Calculations on an adsorbed indium cluster of 6 atoms on clean α-Al2O3(0001) (most favorable adsorption geometry found, cluster unreacted with the surface) with PBEsol (remark: the same calculation in r2SCAN+rVV10 missed its lab check) yield a binding energy per atom against isolated adatoms (positive if bound) of 0.66 eV, an energy to detach one atom as an isolated adatom of 1.01 eV, a binding energy per atom against free atoms (positive if bound) of 2.29 eV, an energy to split into adsorbed clusters of 4 and 2 atoms of 0.82 eV and an energy to split into adsorbed clusters of 3 and 3 atoms of 1.66 eV.

Calculations on Si substituting for Al at the Σ5 (310)[001] symmetric tilt grain boundary in L12 Al3Sc (solute coverage of 1.89 nm⁻²) with r²SCAN + Landauer transport (remark: this method missed its lab check on pure metals' clean boundaries; may not be converged) yield a specific resistance added to the clean boundary's of -0.020 fΩ m², a specific resistance of 1.77 fΩ m², a mean electron reflection probability of 50.5 % and a Landauer conductance per area of 0.2861 ×10¹⁵ S/m².

Calculations on the gas-phase dissociation HfCp(OMe)3 → HfCp(OMe)2 + OCH3 with B2GP-PLYP-D3(BJ)//ωB97X-D3(BJ) (remark: not checked against measurements) yield a bond dissociation energy at 0 K of 4.94 eV.

With PBEsol ΔSCF on r²SCAN+rVV10 geometries, we obtain for a Zr atom (bonded to 4 F, and to 2 O of the surface) of intact adsorbed ZrF4 on (101)-oriented α-cristobalite SiO2 with a single-silanol surface concentration of 4.9 × 10¹⁴ cm⁻² (θ = 0.61 nm⁻²) (remark: not checked against measurements; less sure for a transition metal in a compound) a core-level Zr 3d5/2 binding-energy shift (relative to Zr bonded to 4 F in gaseous ZrF4) of -1.47 eV.